Calculated properties

Within r2SCAN+rVV10 with HSE06 band edges, a Te-on-I substitution in sodium lead iodide Na2PbI4 (Cmmm) (site 4g at 0.24 0 0) is found to have a trap level Et − Ev (+/0) of 0.42 eV, a trap depth Ec − Et (+/0) of 3.15 eV, a trap level Et − Ev (0/−) of 0.95 eV and a trap depth Ec − Et (0/−) of 2.61 eV.
Within HSE, interstitial H in Al4CO4 (Cmc21) is found to have a trap level Et − Ev (+/−) of 3.60 eV and a trap depth Ec − Et (+/−) of 1.59 eV.
As on S's site in Rb6InP3S14 (C2/c) (site 8f at 0.13 0.39 0.24) was studied in HSE, where its trap level Et − Ev (+/0) equals 0.78 eV, its trap depth Ec − Et (+/0) equals 2.28 eV, its trap level Et − Ev (0/−) equals 1.80 eV and its trap depth Ec − Et (0/−) equals 1.26 eV.
The O self-interstitial in potassium erbium oxide KErO2 (R-3m) was studied in r2SCAN with HSE06 band edges (remark: 4f levels left out), where its trap level Et − Ev (−/2−) equals 3.44 eV and its trap depth Ec − Et (−/2−) equals 2.20 eV.